DFT results

| Formula | Symmetry | System | Method | Remark | Result | lab value |
|---|---|---|---|---|---|---|
| gamma2-Al8Mn5 | - | vanadium-on-Al substitution (next to 9 Al and 3 Mn), 1/16 substitution | BEEF-vdW | doubtful: it includes the strain energy of another functional's geometry | substitution energy -0.96 eV | - |
| Li2O3Ta(010) slab | No. 12 | thickness t = 8.8 Å | r2SCAN meta-GGA | - | calculated band gap 1.49 eV | - |
| HfTi2NbN4 | P4mm | - | rev-vdW-DF2 | - | density of states within about 0.4 eV of the Fermi level 0.413 states/eV per atom | - |
| Al3Mn2Si2 | No. 8 | neutral vacancy on the Al sublattice (site 3 of 3), supercell size: 35 atoms, reference: pure elements | r2SCAN meta-GGA | - | formation energy 1.42 eV | - |
| Co7Ge6Zr4 | No. 229 | Ga-on-Co substitution (6-fold site), 1/14 substitution | rMS-RPBEl | doubtful: it includes the strain energy of another functional's geometry | substitution energy 2.23 eV | - |
| Bi2PoSe2 | R3m | - | TASK | - | hole mass (harmonic mean over directions) 0.214 m_e | - |
| Br4CdNa2 | No. 65 | neutral Na antisite on the Cd site, 28 atoms per supercell | DFT (PBEsol) | - | net spin moment of the cell 1 μB; largest spin moment on one atom 0.089 μB | - |
| SSe5Sn2Ta | No. 156 | neutral S antisite on the Se site (site 2 of 5), supercell size: 36 atoms, reference: pure elements | optB88-vdW | - | formation energy -0.34 eV | - |
| Al4Co2TaTi | No. 99 | - | PET-OMat-S (machine-learned potential) | - | formation energy -0.34 eV per atom | - |
| GePtS2Se | No. 12 | neutral vacancy on the S sublattice (2-fold site), supercell size: 30 atoms, reference: pure elements | DFT-LDA | doubtful: it includes the strain energy of another functional's geometry | formation energy 2.06 eV | - |
| Ag5Pt4(100) slab | No. 139 | thickness t = 8.5 Å | PET-OMAD-S (machine-learned potential) | - | surface energy 1.49 J/m² | - |
| tetragonal SrTiO3 | I4/mcm | Re substituting for Ti, 1 in 8 | DFT (PBEsol) | doubtful: the moment doesn't fit the electron count, so bands are partly filled on this k-mesh | net spin moment of the cell 2.506 μB; largest spin moment on one atom 1.004 μB | - |
| berndtite (S2Sn) | No. 164 | Cu-on-Sn substitution, 1/9 substitution | HSE06 hybrid DFT | - | calculated widest gap near the Fermi level 0.741 eV; calculated gap between filled and empty levels 0.000 eV; net spin moment of the cell 1 μB; largest spin moment on one atom 0.356 μB | undoped S2Sn (P-3m1): band gap = 2.28 eV (single crystal, 300 K, indirect, XPS and IPES) |
| GeHfNi(10-10) slab | No. 186 | thickness t = 7.0 Å | r2SCAN meta-GGA | - | density of states within about 0.2 eV of the Fermi level 0.711 states/eV per atom | - |
| As4Ga4InN | No. 8 | neutral vacancy on the Ga sublattice (site 3 of 4), supercell size: 30 atoms, reference: pure elements | DFT (PBEsol) | - | formation energy 2.95 eV | - |
| O5Y2Zr | No. 15 | neutral vacancy on the O sublattice (site 3 of 3), 32 atoms per supercell | HSE06 hybrid DFT | - | calculated widest gap near the Fermi level 3.658 eV; calculated gap between filled and empty levels 2.217 eV | - |